Computed values

formula & space group & system & method & remark & result \\
\hline
ordered AlP$_{0.5}$As$_{0.5}$ & R3m & -2.4% biaxial strain in the (0001) plane & PBEsol & - & lowest optical phonon frequency at Γ (imaginary shown as negative) 81.63 cm^-1; average ε$_{∞}$ 8.855 \\
tetragonal VIr & - & -0.75% biaxial strain in the (001) plane & PBE & - & lowest optical phonon frequency at Γ (imaginary shown as negative) 172.2 cm^-1 \\
moschelite (mercurous iodide) & I4/mmm & - & PBEsol+D3(BJ) & doubtful: it relaxed to a cell whose proportions differ from the given one's by over 8% & lowest optical phonon frequency at Γ (imaginary shown as negative) 29.90 cm^-1 \\
thorium monosilicide (ThSi) & P6$_{3}$/mmc & - & r2SCAN & - & lowest optical phonon frequency at Γ (imaginary shown as negative) 62.56 cm^-1 \\
TaW$_{2}$MoSe$_{8}$ & Pmm2 & - & GFN1-xTB (tight binding) & - & lowest optical phonon frequency at Γ (imaginary shown as negative) 18.99 cm^-1 \\
PtAu & P$\bar{6}$m2 & +0.75% biaxial strain in the (0001) plane & PET-OMAD-S (machine-learned potential) & - & lowest optical phonon frequency at Γ (imaginary shown as negative) 41.09 cm^-1 \\
fct iron platinum & - & +1.5% biaxial strain in the (001) plane & PET-OMat-S (machine-learned potential) & - & lowest optical phonon frequency at Γ (imaginary shown as negative) 184.8 cm^-1 \\
WGe2 & I4/mmm & - & r2SCAN & - & lowest optical phonon frequency at Γ (imaginary shown as negative) 168.2 cm^-1 \\
hexagonal-diamond germanium & - & - & r2SCAN & - & lowest optical phonon frequency at Γ (imaginary shown as negative) 54.99 cm^-1 \\
Bi2FeNiO6 & R3 & - & SevenNet-l3i5 (machine-learned potential) & - & lowest optical phonon frequency at Γ (imaginary shown as negative) 77.17 cm^-1 \\
In4AuAlAs5P & Cm & - & PET-OMat-S (machine-learned potential) & - & lowest optical phonon frequency at Γ (imaginary shown as negative) 38.46 cm^-1 \\
Ni$_{2}$AlGe & Fm$\bar{3}$m & on the lattice of Ni2MnGe & PET-OMat-S (machine-learned potential) & - & lowest optical phonon frequency at Γ (imaginary shown as negative) 143.4 cm^-1 \\
antimony selenide (Sb$_{2}$Se$_{3}$) & - & 2D slab & PBE & - & lowest optical phonon frequency at Γ (imaginary shown as negative) 48.34 cm^-1 \\
LaDyAl$_{2}$O$_{6}$ & R32 & - & SevenNet-0 (machine-learned potential) & - & lowest optical phonon frequency at Γ (imaginary shown as negative) -95.76 cm^-1 \\
Pb$_{2}$SnSe$_{3}$ & P$\bar{3}$m1 & - & PW91 & - & lowest optical phonon frequency at Γ (imaginary shown as negative) 14.43 cm^-1 \\
AgCuCl2 & P3m1 & on the lattice of AgCuBr2 & PBEsol & - & lowest optical phonon frequency at Γ (imaginary shown as negative) -43.31 cm^-1 \\
YNbO4 & P-4m2 & - & AM05 & - & lowest optical phonon frequency at Γ (imaginary shown as negative) -195.9 cm^-1 \\
YAlN2 & P3m1 & - & PET-OMat-S (machine-learned potential) & - & lowest optical phonon frequency at Γ (imaginary shown as negative) 62.70 cm^-1 \\
Fe2Co7Ni & P3m1 & - & MEAM (force field) & - & lowest optical phonon frequency at Γ (imaginary shown as negative) 45.93 cm^-1 \\
HfNiSi & F-43m & -2.25% biaxial strain in the (001) plane & PBE & - & lowest optical phonon frequency at Γ (imaginary shown as negative) 239.6 cm^-1 \\
ScNbB$_{4}$ & P6/mmm & - & WC & - & lowest optical phonon frequency at Γ (imaginary shown as negative) 246.6 cm^-1 \\
Zn$_{2}$Ge & Fm$\bar{3}$m & - & PET-OMat-S (machine-learned potential) & - & lowest optical phonon frequency at Γ (imaginary shown as negative) 110.2 cm^-1 \\
Sc2AlN3 & P-3m1 & - & PBE & - & lowest optical phonon frequency at Γ (imaginary shown as negative) 176.9 cm^-1; average ε$_{∞}$ 9.289 \\
BiAl3O6 & Cm & - & SevenNet-l3i5 (machine-learned potential) & - & lowest optical phonon frequency at Γ (imaginary shown as negative) 70.76 cm^-1 \\
MoTiC2 & P-6m2 & - & r2SCAN & - & lowest optical phonon frequency at Γ (imaginary shown as negative) 285.6 cm^-1 \\
In$_{3}$ScAl$_{2}$N$_{6}$ & P31m & -1.6% uniaxial strain along [11-20] & PBE & - & lowest optical phonon frequency at Γ (imaginary shown as negative) 128.2 cm^-1 \\
bismuth scandate (BiScO$_{3}$) & Pm$\bar{3}$m & at 5 GPa & PBEsol & - & lowest optical phonon frequency at Γ (imaginary shown as negative) -234.6 cm^-1; birefringence Δn (n$_{e}$ − n$_{o}$) 0.000 \\
hcp aluminum & - & - & PBEsol & - & lowest optical phonon frequency at Γ (imaginary shown as negative) 142.2 cm^-1 \\
PbTiO$_{2}$S & P4/mmm & - & MACE-MPA-0+D3(BJ) (machine-learned potential) & - & lowest optical phonon frequency at Γ (imaginary shown as negative) -270.0 cm^-1 \\
HfCuAl & F$\bar{4}$3m & - & PBEsol & - & lowest optical phonon frequency at Γ (imaginary shown as negative) 215.1 cm^-1 \\
Bi2Te3 & R-3m & - & PET-OMat-S+D3(BJ) (machine-learned potential) & - & lowest optical phonon frequency at Γ (imaginary shown as negative) 37.91 cm^-1 \\
1T-niobium ditelluride & P$\bar{3}$m1 & +3% biaxial strain in the (0001) plane & vdW-DF-C09 & - & lowest optical phonon frequency at Γ (imaginary shown as negative) 108.2 cm^-1 \\